MgAu2 (Fd-3m) by GGA-PBEsol -> minimum optical phonon frequency ω_min at the Γ point (imaginary modes negative) -34.77 cm-1
HfTiNb2O8 (C222) by r²SCAN (remark: doubtful) -> near-Fermi-level density of states (DOS, window half-width ≈ 0.4 eV) 0.326 states/eV per atom, degree of spin polarisation around EF 47.68 %
VSnSe4 (P-3m1) by LDA (VWN) -> near-Fermi-level density of states (DOS, window half-width ≈ 0.2 eV) 0.457 states/eV per atom, degree of spin polarisation around EF 62.66 %, largest single-site spin moment (m_max) 1.172 μ_B
MgTiO3 (P4mm) by SCAN -> theoretical direct band gap 3.634 eV [experimental value: MgTiO3 (R-3): band gap = 3.7 eV (298 K)]